Calculated properties

| Crystal | Symmetry | Functional | Volume [Å³ per atom] |
|---|---|---|---|
| LiYTe2 | R-3m | r2SCAN | 29 |
| perovskite KUO₃ | - | r2SCAN+U | 16 |